Calculated properties

Within GGA-PBE, PbSi5N8 (space group R-3m) is found to have a volume per atom of 9.6 A^3/atom.